Calculated properties

We ran r2SCAN on ZnMg3O4 (space group P-43m) (absolute temperature 300 K) and found that its κ_ph is 41 W m-1 K-1, its isotopically pure κ_ph is 44 W m-1 K-1, its phonon thermal conductivity for a grain size of 100 nm is 23 W m-1 K-1, its phonon thermal diffusivity D_ph is 16 mm²/s, its C_V is 2.60 MJ/(m³ K) and its heat-capacity-weighted anharmonic phonon linewidth as a percentage of frequency is 0.59.